Calculated properties

When SnBaH2Cl8 (space group #2) is calculated with r²SCAN+rVV10, the dNN(H–Cl) is 1.34 Å, the dNN(Sn–Cl) is 2.41 Å and the dNN(Ba–Cl) is 3.05 Å.
When InSb2Se (space group R3m) is calculated with r²SCAN+rVV10, the dNN(In–Se) is 2.72 Å and the dNN(Sb–Sb) is 2.89 Å.
When UAg2Tl2Se4 (space group #12) is calculated with r²SCAN+rVV10, the dNN(Ag–Se) is 2.62 Å, the dNN(U–Se) is 2.85 Å and the dNN(Tl–Se) is 3.29 Å.
We ran r2SCAN on IrHf2N2 (space group #139) and found that its dNN(Ir–N) is 2.11 Å and its dNN(Hf–N) is 2.22 Å.
When ordered PdGe0.25Si0.75 (space group #6) is calculated with r2SCAN, the dNN(Pd–Si) is 2.43 Å and the dNN(Pd–Ge) is 2.51 Å.
We ran r2SCAN on BaGe2F6 (space group #15) and found that its dNN(Ge–F) is 1.83 Å and its dNN(Ba–F) is 2.73 Å.
We ran r2SCAN on Pb2Ca6N (space group #225) and found that its dNN(Ca–N) is 2.37 Å and its dNN(Ca–Pb) is 3.52 Å.
We ran r2SCAN on Ga3Zn4AuY2 (space group #115) and found that its dNN(Zn–Ga) is 2.38 Å, its dNN(Au–Zn) is 2.55 Å and its dNN(Y–Ga) is 3.15 Å.
We ran r2SCAN on Co2YP2 (space group #139) and found that its dNN(Co–P) is 2.23 Å and its dNN(Y–P) is 2.97 Å.
We ran r2SCAN on ScNaSeS (space group #160) and found that its dNN(Sc–S) is 2.62 Å, its dNN(Sc–Se) is 2.71 Å and its dNN(Na–S) is 2.88 Å.
When Zn5AuRh6 (space group #71) is calculated with r2SCAN, the dNN(Rh–Zn) is 2.56 Å and the dNN(Rh–Au) is 2.68 Å.
We ran r2SCAN on VLiN2 (space group #122) and found that its dNN(V–N) is 1.80 Å and its dNN(Li–N) is 2.11 Å.